First-principles data

We ran HSE03 on Ir3Ni [R-3m] and found that its net magnetic moment μ is 0.25 μB/atom.
When Co4MnFe3 [Im-3m] is calculated with PBEsol, the net magnetic moment μ is 2.26 μB/atom.
When hexagonal PbFe3Si2 [#187] is calculated with r²SCAN, the net magnetic moment μ is 1.17 μB/atom.
When TaMnIrNi [Pmmm] (on the lattice of VMnIrNi) is calculated with PBEsol, the net magnetic moment μ is 0.29 μB/atom.
We ran r²SCAN on rhombohedral ordered CuAl0.5Ga1.5O4 [#166] and found that its net magnetic moment μ is 0.14 μB/atom.
When cubic AlCu2Ni [#216] (constrained to the PtCu2Al lattice) is calculated with vdW-DF-C09, the net magnetic moment μ is 0.00 μB/atom.
We ran N12 on tetragonal PdEuGe3 [#107] and found that its net magnetic moment μ is 1.36 μB/atom.
We ran HISS on Fe3Ir4Ga [P4/mmm] and found that its net magnetic moment μ is 1.70 μB/atom.
We ran B3LYP on tetragonal CoKO2 [#129] ((001) in-plane biaxial strain of -2%) (remark: not the ground state) and found that its net magnetic moment μ is 1.00 μB/atom.
When monoclinic NiCo3Rh2 [#12] (uniaxial [001] strain of +2%) is calculated with r²SCAN+rVV10, the net magnetic moment μ is 1.39 μB/atom.
When Ti2MoNi [Fm-3m] (on the lattice of Ti2MoAl) is calculated with optB88-vdW+SOC, the net magnetic moment μ is 0.00 μB/atom.
We ran SCAN0 on Mg2V2I3Br5 [Cm] (remark: not the ground state) and found that its net magnetic moment μ is 0.50 μB/atom.
When orthorhombic Pd8CuCo [#65] (pressurized to 9 GPa) is calculated with GAM, the net magnetic moment μ is 0.44 μB/atom.
We ran PBEsol on rhombohedral ZnFeLa2O6 [#148] (pressurized to 5 GPa) and found that its net magnetic moment μ is 0.20 μB/atom.
We ran r²SCAN on tetragonal ErSF [#129] (remark: not the ground state) and found that its net magnetic moment μ is 0.99 μB/atom.
We ran PBEsol on CrPt5 [P-62m] (remark: not the ground state) and found that its net magnetic moment μ is 0.40 μB/atom.
We ran PBEsol on hexagonal trimanganese silicide [#194] (remark: not the ground state) and found that its net magnetic moment μ is 0.99 μB/atom.
When tetragonal Ag5Ti [#123] (constrained to the HfAg5 lattice) is calculated with HSE06, the net magnetic moment μ is 0.24 μB/atom.
When orthorhombic CuCo3Ti4 [#47] (under +3% shear between [100] and [010]) is calculated with r²SCAN+rVV10 (remark: doubtful), the net magnetic moment μ is 0.22 μB/atom.
We ran r²SCAN on tetragonal PdPt2Fe3 [#123] and found that its net magnetic moment μ is 1.77 μB/atom.
When hexagonal Co5Cu [#189] is calculated with AM05, the net magnetic moment μ is 1.33 μB/atom.
We ran PBEsol+SOC on rhombohedral CoTlF6 [#148] and found that its net magnetic moment μ is 0.50 μB/atom.
We ran vdW-DF-cx on hexagonal Ga2Co3Sr [#191] and found that its net magnetic moment μ is 0.29 μB/atom.
When MnPtO4 [P-1] is calculated with MS0, the net magnetic moment μ is 0.00 μB/atom.